Simulation summary

gaseous GeMe3(O2CH), name: (formato)trimethylgermane by ωB97M-V//ωB97X-D3(BJ) (remark: not checked against measurements) -> first vertical ionization energy 10.30 eV, AIE 9.12 eV
gaseous GaBr2I, name: dibromoiodogallium by ωB97M-V//ωB97X-D3(BJ) -> first vertical ionization energy 10.05 eV